MgAl<sub>2</sub>SiO<sub>6</sub> [R3] by HSE06 → calculated bandgap 7.96 eV
Li<sub>2</sub>MgSe<sub>2</sub> [R3m] by r²SCAN+rVV10 → ΔE vs. competing phases 29 meV atom⁻¹
anatase-type SnO<sub>2</sub> [I4<sub>1</sub>/amd] by r2SCAN → crystallographic density D<sub>x</sub> 6.13 g/cc, ΔE vs. competing phases 86 meV atom⁻¹, E<sub>coh</sub> 4.76 eV atom⁻¹ [experimental value: SnO2 (P42/mnm): density = 6.95 g/cm³ (298 K), cohesive energy = 330 kcal/mol (atomization energy per formula unit)]
Al<sub>2</sub>Si<sub>7</sub>C<sub>7</sub>N<sub>2</sub> [P3m1] by r2SCAN → magnetization M 0.00 μ_B/atom